Simulation summary

compound & space group & method & result \\
\hline
Ti2O3F2·4H2O & C2/m & r2SCAN+rVV10 & density 2.65 g/cm³; cohesive energy 4.58 eV/atom \\
sodium tin trifluoride & R3c & PBEsol & density 3.93 g/cm³ \\
silicon diiodide & P2₁/m & r2SCAN+rVV10 & density 4.00 g/cm³; cohesive energy 2.88 eV/atom \\
ThTiO4 & I41/a & r2SCAN+rVV10 & density 7.33 g/cm³; energy above competing phases 21 meV/atom; cohesive energy 7.57 eV/atom \\